We ran HSE06+D3(BJ) on carbon diselenide in P42/mnm (at 1.5 GPa) and found that its calculated min. direct gap is 2.563 eV.
We ran HSE06+D3 on C18H22Al2O4Se2 in P-1 (at 4 GPa) and found that its calculated min. direct gap is 4.547 eV.
We ran HSE06 on Sc6AlGaN8 in C2 and found that its calculated min. direct gap is 1.628 eV.
When NaSrCoH6 in F-43m is calculated with SCAN, the calculated min. direct gap is 2.829 eV.